DFT results

dangling bond on a germanium atom with two Ge and one O nearest neighbors, in the vicinity of the GeO$_{2}$/Ge(001) interface, 0.9 Å into the Ge from interface 1, total charge 0, reaction: Ge-H + NH3 → Ge-NH2 + H2 by HISS (remark: one path at one site in one model; the bonds that change differ from those named; an end point may not be fully relaxed; may include a change elsewhere in the stack; the path dips below its start; not checked against measurements) -> reaction energy (final less initial state) -0.45 eV
non-defective Si-N bond near the Si$_{3}$N$_{4}$-on-Al$_{0.25}$Ga$_{0.75}$N interface (polar faces), 1.1 Å into the amorphous Si3N4 from interface 2, the N face, (000-1), of Al0.25Ga0.75N against Si3N4, total charge 0, reaction: Si-N + H2O → Si-OH + H-N by r²SCAN (remark: one path at one site in one model; the bonds that change differ from those named; an end point may not be fully relaxed; may include a change elsewhere in the stack; the path dips below its end; not checked against measurements) -> reaction energy (final less initial state) -0.09 eV